DFT results

Crystal & Space group & Functional & Calculated energy gap [eV] & experiment \\
\hline
Mg$_{2}$SiO$_{4}$ (magnesium orthosilicate) & Fddd, orthorhombic & r2SCAN+D3(BJ) & 5.03 & Mg2SiO4 (forsterite, Pnma): optical gap 7.5 eV (single crystal, onset of absorption, possibly excitonic, band gap may be higher, optical transmission) \\
Pb$_{2}$ZnHgTe$_{4}$ & P2/m, monoclinic & HSE & 0.00 & - \\